Calculated properties

crystal  symmetry  functional  remark  energy relative to the composition-weighted average of CsReN2F2 and RbReN2F2 in their C2/c forms [meV/atom]
Re2RbCsN4F4  #5  revTPSS  doubtful: it includes the strain energy of another functional's geometry  2.243